{"compound": "ilmenite-type cadmium metastannate", "system": "(10-10) in-plane biaxial strain of -1.2%", "method": "r²SCAN", "softest optical mode frequency at q = 0 (negative if unstable) [cm-1]": 111.3, "average high-frequency dielectric constant": 4.315, "mean long-wavelength refractive index": 2.077}